Simulation summary

- TiNb3W3Al (R3), +1.5% uniaxial strain along [11-20]: r2SCAN-L density of states within about 0.2 eV of the Fermi level 0.606 states/eV per atom
- NbCr₃C₄ (Pm3̄m, #221): SCAN+rVV10 density of states within about 0.2 eV of the Fermi level 0.514 states/eV per atom, spin polarisation near the Fermi level 77.87 %, largest spin moment on one atom 2.398 μB
- Si (Pm-3n): r2SCAN (remark: doubtful: the k-mesh, or the interpolation on it, may be too coarse) density of states within about 0.2 eV of the Fermi level 0.453 states/eV per atom
- MgZrIn (P4/nmm, #129): LDA density of states within about 0.2 eV of the Fermi level 0.623 states/eV per atom
- Y₄CoNi₃Sn₂ (Cm, #8): EV93 density of states within about 0.2 eV of the Fermi level 0.693 states/eV per atom
- Zr₂OsSi₂ (C2/m, #12): vdW-DF3-opt1 density of states within about 0.2 eV of the Fermi level 0.450 states/eV per atom
- InCu₅ (P3̄m1, #164), constrained to the AgCu₅ lattice: r2SCAN density of states within about 0.2 eV of the Fermi level 0.259 states/eV per atom
- Ti2W2Co2NiPt (Cmmm), +1% biaxial strain in the (001) plane, other dimensions held: PBEsol density of states within about 0.2 eV of the Fermi level 0.955 states/eV per atom, energy relative to the unstrained cell 4.070 meV/atom, mean in-plane stress, positive in tension 5.135 GPa
- CaZnGe (P6₃/mmc, #194): LDA density of states within about 0.2 eV of the Fermi level 0.209 states/eV per atom
- WSnSe₄ (Cm, #8): rVV10 density of states within about 0.2 eV of the Fermi level 0.432 states/eV per atom
- Sr₃Ni (P6₃22, #182): HSE06 (remark: doubtful: the average over energy may be far from the value at the Fermi level itself, and can even change the other way) density of states within about 0.2 eV of the Fermi level 0.478 states/eV per atom
- CsCl-type CoSi (Pm-3m), -0.5% uniaxial strain along [111]: OFR2 density of states within about 0.2 eV of the Fermi level 0.786 states/eV per atom, mean Fermi velocity 2.316 10⁵ m/s, spin polarisation near the Fermi level -67.22 %, largest spin moment on one atom 0.693 μB, energy relative to the unstrained cell 0.261 meV/atom, uniaxial stress, positive in tension -1.225 GPa
- Pb₃SiC (Ima2, #46): vdW-DF3-opt1 density of states within about 0.2 eV of the Fermi level 0.305 states/eV per atom
- ordered Hf₀.₂Zr₀.₈N (I4/mmm, #139), +0.75% equibiaxial strain in (110): LDA (VWN) density of states within about 0.2 eV of the Fermi level 0.332 states/eV per atom
- Cu3AuSn6 (R-3m), -3% uniaxial strain along [0001], other dimensions held: r2SCAN density of states within about 0.2 eV of the Fermi level 0.364 states/eV per atom, energy relative to the unstrained cell 8.112 meV/atom, uniaxial stress, positive in tension -4.115 GPa
- Nb₃Ru (Cmcm, #63), (001) biaxial strain, ε_∥ = +3%, ε_⊥ = 0: r2SCAN+rVV10 density of states within about 0.2 eV of the Fermi level 0.579 states/eV per atom